Simulation summary

| Formula | Method | Remark | Result |
|---|---|---|---|
| melt-quenched amorphous 25Al2O3-50SiO2-17.9K2O-7.1SrO (mol%) | r²SCAN+rVV10 | a learned potential made the glass; the cells have voids | specific heat capacity in the harmonic approximation at 100 K 0.308 J/g·K; specific heat capacity in the harmonic approximation at 150 K 0.444 J/g·K; specific heat capacity in the harmonic approximation at 200 K 0.554 J/g·K; specific heat capacity in the harmonic approximation at 250 K 0.643 J/g·K; specific heat capacity in the harmonic approximation at 300 K 0.716 J/g·K; specific heat capacity in the harmonic approximation at 400 K 0.823 J/g·K |
| amorphous Ti80Nb20 oxide | r²SCAN+rVV10 | a learned potential made the glass | specific heat capacity in the harmonic approximation at 100 K 0.228 J/g·K; specific heat capacity in the harmonic approximation at 150 K 0.368 J/g·K; specific heat capacity in the harmonic approximation at 200 K 0.478 J/g·K; specific heat capacity in the harmonic approximation at 250 K 0.562 J/g·K; specific heat capacity in the harmonic approximation at 300 K 0.624 J/g·K; specific heat capacity in the harmonic approximation at 400 K 0.704 J/g·K |
| a-Co58B28W9Ta5 | DFT-r2SCAN | a learned potential made the glass | specific heat capacity in the harmonic approximation at 100 K 0.166 J/g·K; specific heat capacity in the harmonic approximation at 150 K 0.236 J/g·K; specific heat capacity in the harmonic approximation at 200 K 0.281 J/g·K; specific heat capacity in the harmonic approximation at 250 K 0.311 J/g·K; specific heat capacity in the harmonic approximation at 300 K 0.331 J/g·K; specific heat capacity in the harmonic approximation at 400 K 0.356 J/g·K |
| a-Co61Ti18Zr11Hf10 | DFT-r2SCAN | a learned potential made the glass | specific heat capacity in the harmonic approximation at 500 K 0.336 J/g·K; specific heat capacity in the harmonic approximation at 600 K 0.338 J/g·K |